Formula & Case & Method & Remark & Result \\
\hline
P63/mmc Na3Sb(0001) on P-3m1 La2O2S(0001) & - & r2SCAN+rVV10 with HSE06 band edges & - & E$_v$(Na$_3$Sb) - E$_v$(La$_2$O$_2$S) 2.30 eV; E$_c$(Na$_3$Sb) - E$_c$(La$_2$O$_2$S) -0.90 eV \\
C$_{49}$-TiSi$_2$ in contact with Cd$_2$SeTe(110) & - & DFT (r2SCAN) & - & interfacial energy per unit area (γ$_{int}$) 0.82 J m⁻² \\
Cmc21 Si2N2O(010) on P63/mmc Co(10-11) & - & r2SCAN+rVV10 & this method missed its lab check & out-of-plane electronic dielectric constant of the film 3.27 \\
Cm AlGa3N4(010) [wurtzite (11-20)] on I41/amd ZrSiO4(110) & - & r2SCAN+rVV10 with HSE06 band edges & - & E$_v$(AlGa$_3$N$_4$) - E$_v$(ZrSiO$_4$) 2.47 eV; E$_c$(AlGa$_3$N$_4$) - E$_c$(ZrSiO$_4$) -0.28 eV \\
AgMg(110) deposited on rutile-type MgF$_2$(100) & - & r2SCAN+rVV10 & this method failed a lab check: a work of adhesion's change between two substrates & work of separation 0.42 J m⁻²; work of adhesion W$_{ad}$ (at most 2γ_metal) 0.42 J m⁻²; contact angle (CA) 128 degrees \\
BaTi0.25Zr0.75O3–Ba0.5Ca0.5Zr0.5Sn0.5O3 heterointerface grown on BaTi0.25Zr0.75O3(001) & - & a dielectric-dependent hybrid+SOC & - & E$_v$(BaTi0.25Zr0.75O3) - E$_v$(Ba0.5Ca0.5Zr0.5Sn0.5O3) 0.499 eV; theoretical E$_g$(BaTi0.25Zr0.75O3) 4.255 eV; theoretical E$_g$(Ba$_{0.5}$Ca$_{0.5}$Zr$_{0.5}$Sn$_{0.5}$O$_3$) 6.144 eV \\
TiNi in contact with AlGaN$_2$(000$\bar{1}$) & - & DFT (r2SCAN) & - & interfacial energy per unit area (γ$_{int}$) -0.64 J m⁻² \\
rhombohedral LaAlO$_3$(11$\bar{2}$0) with a Ho$_2$O$_3$(110) overlayer & - & r2SCAN+rVV10 & - & work of separation 2.42 J m⁻²; shortest film–substrate distance 1.87 angstrom; dipole potential step across the interface -1.30 eV \\
1L-MoSSe (S side down) on an Ir(111) electrode & - & r2SCAN+rVV10 & - & rigid work of separation 1.359 J m⁻²; interface distance d 2.315 angstrom; contact work function 5.634 eV; sheet-induced vacuum level shift -1.268 eV \\
Mo(111) with a BaF$_2$(111) overlayer & - & r2SCAN+rVV10 & an idealized interface; this method failed its lab check & relaxed-ion inverse interface capacitance -0.5 m²/F; added EOT (electronic + ionic response) -0.2 angstrom \\
Cl as an interstitial at the interface of Ti5Si3(0001) on Si0.5Ge0.5(111) & 1.88×10¹⁴ per cm² & hybrid DFT (HSE06) & the contact is strongly strained; a lone dopant may differ; an idealized interface; the same calculation in r2SCAN failed its lab check & relative energy of an interstitial in the bulk of Si$_{0.5}$Ge$_{0.5}$ (main interface site as zero) 2.15 eV; E$_{rel}$ of the interface interstitial vs. the main interface site 0.00 eV; relative energy of an interstitial in the bulk of Ti$_5$Si$_3$ (main interface site as zero) -1.89 eV \\
CaHfO$_3$–LaIn$_{0.5}$Ga$_{0.5}$O$_3$ heterointerface grown on K$_{0.5}$Ag$_{0.5}$TaO$_3$(001) & - & a dielectric-dependent hybrid+SOC & - & E$_v$(CaHfO3) - E$_v$(LaIn0.5Ga0.5O3) -0.371 eV; theoretical E$_g$(CaHfO$_3$) 6.713 eV; theoretical E$_g$(LaIn0.5Ga0.5O3) 5.432 eV \\
MnSe(100) with a ZrW$_2$(100) overlayer & - & r2SCAN+rVV10 & - & shortest film–substrate distance 2.64 angstrom; dipole potential step across the interface 0.27 eV \\
CuTe(001) with a NbRu(111) overlayer & - & r2SCAN+rVV10 & - & work of separation 2.40 J m⁻²; shortest film–substrate distance 2.56 angstrom; Φ(NbRu) − Φ(CuTe) -0.23 eV \\
crystalline Ti$_3$NbN$_4$ electrode on Al$_2$O$_3$ & - & DFT (r2SCAN) & a learned potential made the glass & work function of the separated electrode 2.865 eV; unrelaxed work of adhesion 1.414 J m⁻² \\
ZnSnSb$_2$(101) with a Ru(10$\bar{1}$1) overlayer & - & r2SCAN+rVV10 & - & shortest film–substrate distance 2.58 angstrom; dipole potential step across the interface 0.48 eV \\